First-principles data

1. trigonal SnIn2STe2 in #156: GGA-PBEsol (remark: doubtful) density of states within about 0.2 eV of the Fermi energy 0.453 states/eV per atom
2. PdGe3P4 in I-42m: optB86b-vdW density of states within about 0.2 eV of the Fermi energy 0.061 states/eV per atom
3. cubic Ir2ScHf in #225: HSE03 density of states within about 0.2 eV of the Fermi energy 0.695 states/eV per atom, ⟨vF⟩ 5.232 10⁵ m/s
4. MnNiSn in F-43m: MS-PBEl density of states within about 0.2 eV of the Fermi energy 0.649 states/eV per atom, ⟨vF⟩ 5.325 10⁵ m/s, spin polarization ratio near the Fermi energy -18.57 %, largest local spin magnetic moment μ_spin 3.830 μB
5. cubic Al2In6O in #225: r²SCAN density of states within about 0.2 eV of the Fermi energy 0.420 states/eV per atom
6. monoclinic Sn2CoCu3Ag2 in #6, at 6 GPa: GGA-PBEsol density of states within about 0.2 eV of the Fermi energy 0.490 states/eV per atom
7. CdZr3Se in Cmcm: LDA density of states within about 0.2 eV of the Fermi energy 0.790 states/eV per atom
8. monoclinic CuNiCo2 in #11, +1.5% uniaxial strain along [100]: HSE06 (remark: doubtful: the run may have ended in a false, metastable or unconverged electronic or spin state) density of states within about 0.2 eV of the Fermi energy 0.331 states/eV per atom, spin polarization ratio near the Fermi energy -41.77 %, largest local spin magnetic moment μ_spin 2.203 μB
9. tetragonal RuCaC in #129: r²SCAN density of states within about 0.2 eV of the Fermi energy 0.417 states/eV per atom
10. tetragonal Cu3CoTi4 in #107, +1.6% biaxial strain in the (001) plane: r²SCAN density of states within about 0.2 eV of the Fermi energy 0.867 states/eV per atom, E_strain 3.505 meV atom⁻¹, half-trace of the in-plane stress tensor (compression negative) 2.416 GPa
11. tetragonal Ag3TiZr2 in #123, on the lattice of Zr2TiZn3: r²SCAN density of states within about 0.2 eV of the Fermi energy 0.616 states/eV per atom, spin polarization ratio near the Fermi energy -5.39 %, largest local spin magnetic moment μ_spin 0.872 μB
12. orthorhombic Si2C3 in #74, +2.4% biaxial strain in the (010) plane: rVV10 (remark: doubtful: the k-mesh, or the interpolation on it, may be too coarse) density of states within about 0.2 eV of the Fermi energy 0.238 states/eV per atom